DFT results

crystal & space group & system & method & calculated bandgap [eV] \\
\hline
BiSbSe3 & R3m & sheet, 1 layer & HSE06 & 1.21 \\